First-principles data

- (001) rock-salt potassium hydride surface, 11.2 Å film: revPBE (remark: doubtful: the cell, or its vacuum, may be too small for this result) calculated smallest direct gap 3.511 eV
- Si2GeN4 (P21/m): HSE06 hybrid DFT calculated band gap 5.26 eV
- diindium tritelluride (In2Te3) (R-3m), two-dimensional structure, 3 layers: PBE+D3(BJ) mean distance to the nearest neighbour 2.940 Å, height between the outermost atoms 25.73 Å, mean spacing of the layers 9.410 Å
- (11-20) AgAl surface (P-6m2), 5.9 Å film: EAM (force field) surface energy 1.11 J/m²
- Ga2AsSb (P3m1), (11-20) surface, 10.6 Å film: MACE-MPA-0 (machine-learned potential) surface energy 0.40 J/m²
- Sr2HfZrO6 (I4/m): DFT (PBEsol) (remark: without LO-TO splitting) highest zone-center phonon frequency 813 cm⁻¹
- Na5C3N6 (Im-3m), substitutional H impurity at the C site (HC), 1 in 6: DFT (PBE) lattice constant a 7.243 Å, mean distance from the doped site to its 2 nearest neighbours 1.146 Å, change in volume per atom -1.405 %
- Sn3GeO8 (I-42m): DFT (PBE) volume 11.3 Å³ per atom
- lithium hydride (LiH) (R-3m), neutral H vacancy (VH), under -2.4% of biaxial strain in the (111) plane, 54-atom cell: DFT-LDA net spin moment of the cell 1 μB, largest spin moment on one atom 0.090 μB
- (11-20) CoNiSi4 surface (R-3m), 5.7 Å film: DFT (PBE) work function 4.88 eV
- VAsBr (P3m1), two-dimensional structure, 2 layers: DFT-LDA (remark: doubtful) work function 4.10 eV
- (10-10) ordered Sn0.25Si0.75 surface (P-3m1), 7.0 Å film, hydrogen-capped: DFT (PBE) electron affinity 3.84 eV